First-principles data

| crystal | system | method | remark | isotropic hf interaction constant a of ⁶⁹Ga [MHz] | ⁶⁹Ga anisotropic hyperfine parameter b (A∥ = a + 2b) [MHz] |
|---|---|---|---|---|---|
| hexagonal gallium(III) nitride | Fe_{Ga}-O_{N} associate, charge +1, spin 5/2, about Cs symmetry, nucleus: Ga with 4 N at 1.94 to 1.95 Å, 3.2 Å from the atom with the most spin, mean of 2 alike | r²SCAN on HSE06 geometries | the isotropic part lacks core polarization; in a test radical the isotropic part was over 25% off the all-electron value | 7.47 | 1.25 |